Compound; Case; Functional; abs(ν_imag) [cm-1]; net Hirshfeld charge on the first reactant moiety [e]
transition state of the gas-phase ligand exchange Sb(N(CH3)2)3 + Al(CH3)3 → Sb(N(CH3)2)2(CH3) + Al(N(CH3)2)(CH3)2; singlet path; ωB97X-D3(BJ); 145; 0.20